Calculated properties

α-cristobalite SiO2(101) with 4.9 single silanols per nm², band of the bend of OH bonded to Si (the 3rd highest in wavenumber of 3 such; 3 modes per cell) at the reacting site before the step Hf-O-H* + ZrCl4 → Hf-O-ZrCl3* + HCl (earlier: HfCl4 binds at O-H and loses Cl as HCl, then H2O replaces the grafted group's Cl with OH, releasing HCl (three times)), 1.6 nm² cell | DFT (PBEsol) (remark: not checked against measurements; less sure, as it couples to atoms that were held) | absolute IR intensity A per cell (E-field perpendicular to the surface) 110 km/mol
clean 2×1-reconstructed Si(001) surface, band of the symmetric stretch of H bonded to Ge and Si (one mode per cell) at the reacting site after the step Ge2H6(g) → Ge2H5* + H* (at neighbouring atoms of two dimers in one row (bare Si and bare Si)), cell covering 2.4 square nanometres | rev-vdW-DF2 (remark: not checked against measurements; the product may have lower forms) | absolute IR intensity A per cell (E-field perpendicular to the surface) 0.0 km/mol
AlN(10-10), with one NH2 on each top Al and one H on each top N, band of the N-H stretch of hydrogen-bonded NH2 bonded to Al (one mode per cell) at the reacting site after the step N-H* + HfCl4 → N-HfCl3* + HCl, 0.9 nm² cell | DFT (PBEsol) (remark: not checked against measurements; the product may have lower forms; rough, from few k-points) | in-plane IR intensity per cell (x + y) 740 km/mol
bare monoclinic HfO2 (-111) slab, band of the rock of CH3 bonded to N (the highest in wavenumber of 3 such; one mode per cell) at the reacting site after the step SiMe3(NMe2) → SiMe3* + NMe2*, cell covering 1.3 square nanometres | DFT (PBEsol) (remark: not checked against measurements; the product may have lower forms; rough, from few k-points) | in-plane IR intensity per cell (x + y) 3.6 km/mol
bare Mo(110), band of the twist of CH2 bonded to C and S (mixed with the rock of CH3 bonded to C; one mode per cell) at the reacting site after the step EtSH → SEt* + H* (EtSH dissociates at a bond to H), 1.1 nm² cell | DFT (PBEsol) (remark: not checked against measurements; the product may have lower forms) | absolute IR intensity A per cell (E-field perpendicular to the surface) 0.3 km/mol
clean Si0.75Ge0.25(001)-2×1, band of the Si-Si stretch of SiH2 bonded to two Si (mixed with the motion of the slab's own bonds; Si-Si stretch of SiH2 bonded to Si; one mode per cell) at the reacting site after the step Si2H6(g) → Si2H5* + H* (at the two atoms of one dimer (bare Si and bare Si)), 2.4 nm² cell | DFT (PBEsol) (remark: not checked against measurements; the product may have lower forms) | absolute IR intensity A per cell (E-field perpendicular to the surface) 0.1 km/mol
amorphous InGaZnO4 surface with 6.9 OH groups per nm², band of the O-H stretch of hydrogen-bonded OH bonded to In and Zn (one mode per cell), cell covering 1.2 square nanometres | DFT (PBEsol) (remark: not checked against measurements; one small patch, and a learned potential made the glass) | absolute IR intensity A per cell (E-field perpendicular to the surface) 8.4 km/mol
NH2/NH-terminated β-Si3N4(0001) (6.0 NH2 nm⁻², 6.0 NH nm⁻²), band of the C-H stretch of CH3 bonded to N (mixed with the antisymmetric C-H stretch of CH3 bonded to N; the 2nd highest in wavenumber of 3 such; 3 modes per cell) at the reacting site after the step N-H* + Hf(NMe2)4 → N-Hf(NMe2)3* + HNMe2, cell covering 1.5 square nanometres | r2SCAN+rVV10 (remark: not checked against measurements; the product may have lower forms) | absolute IR intensity A per cell (E-field perpendicular to the surface) 180 km/mol